[ωB97X-D3(BJ)] the gas-phase ligand exchange SiH2ClCH3 + BH3 → SiH3Cl + BH2CH3: d(Si-C) for the reacting bond of reactant 1 = 1.86 Å, first-reactant Mayer bond order for the Si–C bond that undergoes reaction = 1.13, Si Hirshfeld charge (first reactant) = 0.35 e, length of the reacting B–H bond in the second reactant = 1.20 Å, Mayer bond order (MBO) of the reactive B–H bond in the second reactant = 0.98, Hirshfeld charge on B in the second reactant = 0.18 e
[ωB97X-D3(BJ)] transition state for the gas-phase ligand-exchange reaction SiH(CH₃)₃ + SiH₄ → SiH₂(CH₃)₂ + SiH₃CH₃, singlet path: length of the Si-C bond being cleaved = 2.16 Å, Mayer bond order for the Si-C bond being cleaved = 0.56, length of the Si-H bond being cleaved = 1.66 Å, Mayer bond order for the Si-H bond being cleaved = 0.46, length of the developing silicon–hydrogen bond = 1.70 Å, Mayer bond index for the forming Si-H bond = 0.39
[ωB97X-D3(BJ)] product-side complex on the gas-phase ligand-exchange pathway from TaH₂(CH₃)Cl₂ + SiH₄ to TaH₃Cl₂ + SiH₃CH₃, singlet: r_Si–C (bond formed during the reaction) = 1.85 Å, Mayer bond order for the silicon–carbon bond established in the course of the reaction = 1.15
[B3LYP-D4/C-PCM] the first transition state in the aqueous cleavage of the Si-C bond of Si(OH)2F-CH3 (a cluster model of a low-k organosilicate) by water (helped by ethylenediamine), 3 further explicit waters, etchant at 1 mol/L, associative path; at this point: Si-O forms and 2 H transfers: distance between the central Si and the leaving C = 1.857 Å, modulus of the imaginary frequency ωi = 146 cm-1, r(Si–O, forming) = 2.292 Å, angle between the forming bond and the leaving-group bond = 83 degrees